First-principles data

[r²SCAN+rVV10] glassy La2O3-ZrO2-Ta2O5 (31.5 mol% La2O3 and 22.3 mol% Ta2O5, balance ZrO2) (remark: a learned potential made the glass): ε∞ = 4.38, εs = 24.3
[r²SCAN+rVV10] glassy Ge34Se43Te23 (remark: a learned potential made the glass): ε∞ = 9.29, εs = 14.5
[r²SCAN+rVV10] glassy Si0.94Y0.06OxNy (N/(N+O) = 0.48) (remark: a learned potential made the glass): ε∞ = 3.19, εs = 6.67
[r²SCAN+rVV10] amorphous Hf54Si46 oxynitride with 50% N (remark: a learned potential made the glass): ε∞ = 4.69, εs = 16.2
[r²SCAN+rVV10] glassy ZrO2-HfO2-La2O3 (41.6 mol% HfO2 and 12.4 mol% La2O3, balance ZrO2) (remark: a learned potential made the glass): ε∞ = 4.39, εs = 21.8
[r²SCAN+rVV10] glassy H35N25O10Si30 (density 2.206 g/cm³) (remark: a learned potential made the glass): ε∞ = 3.34, εs = 5.81
[r²SCAN+rVV10] glassy La2O3-doped SiO2 (19.8 mol% La2O3) (remark: a learned potential made the glass): ε∞ = 2.92, εs = 10.4
[r²SCAN+rVV10] glassy B2O3-SiO2 (49.6 mol% SiO2, balance B2O3) (remark: a learned potential made the glass): ε∞ = 2.07, εs = 3.36
[r²SCAN+rVV10] glassy HfO2-Al2O3-ZrO2 (22 mol% Al2O3 and 8.5 mol% ZrO2, balance HfO2) (remark: a learned potential made the glass): ε∞ = 3.89, εs = 17.4
[r²SCAN+rVV10] glassy Ga28Ge29Se17Te26 (remark: a learned potential made the glass): ε∞ = 12.9, εs = 20.1
[r²SCAN+rVV10] amorphous Si79Ti16Mg5 oxide (remark: a learned potential made the glass): ε∞ = 2.38, εs = 4.76
[r²SCAN+rVV10] glassy Sn0.3333O0.6667 (remark: a learned potential made the glass): ε∞ = 4.30, εs = 15.3
[r²SCAN+rVV10] glassy Ta2O5-SiO2-TeO2 (44.1 mol% SiO2 and 8.8 mol% TeO2, balance Ta2O5) (remark: a learned potential made the glass): ε∞ = 3.57, εs = 13.2
[r²SCAN+rVV10] amorphous Ta51Te49 oxide (remark: a learned potential made the glass): ε∞ = 4.41, εs = 22.0
[r²SCAN+rVV10] glassy As7S69Se24 (remark: a learned potential made the glass): ε∞ = 5.16, εs = 5.71
[r²SCAN+rVV10] glassy PbO-Ta2O5 (33.3 mol% Ta2O5, balance PbO) (remark: a learned potential made the glass): ε∞ = 4.43, εs = 22.7
[r²SCAN+rVV10] glassy Ti0.88Bi0.12O1.94 (remark: a learned potential made the glass): ε∞ = 5.65, εs = 35.2
[r²SCAN+rVV10] glassy In2O3-WO3-SnO2-ZnO (25.2 mol% WO3, 23.8 mol% SnO2 and 18.5 mol% ZnO, balance In2O3) (remark: a learned potential made the glass): ε∞ = 4.26, εs = 17.1
[r²SCAN+rVV10] amorphous Ta72Si28 oxide (remark: a learned potential made the glass): ε∞ = 3.57, εs = 12.8
[r²SCAN+rVV10] glassy ZnO-SiO2-WO3-SnO2 (30 mol% SiO2, 20 mol% WO3 and 15 mol% SnO2, balance ZnO) (remark: a learned potential made the glass): ε∞ = 3.20, εs = 8.73
[r²SCAN+rVV10] glassy Al2O3-Ta2O5 (28 mol% Ta2O5, balance Al2O3) (remark: a learned potential made the glass): ε∞ = 3.20, εs = 10.6
[r²SCAN+rVV10] glassy SnO2-In2O3-Ga2O3-ZnO (20.6 mol% ZnO, 15.5 mol% In2O3 and 13.5 mol% Ga2O3, balance SnO2) (remark: a learned potential made the glass): ε∞ = 4.19, εs = 14.4
[r²SCAN+rVV10] glassy Si0.4Al0.31Hf0.29OxNy (N/(N+O) = 0.39) (remark: a learned potential made the glass): ε∞ = 3.91, εs = 12.1
[r²SCAN+rVV10] amorphous Hf90Lu10 oxynitride with 50% N (remark: a learned potential made the glass): ε∞ = 6.03, εs = 27.3